{"compound": "La₂Pd₄AuSb₃", "space_group": "P4̄m2", "system": "Va_Sb (q = 0) (4-fold site), 30 atoms per supercell, pure elements as reference", "method": "PET-MAD-S 1.6 (machine-learned potential)", "energy of formation [eV]": 2.0}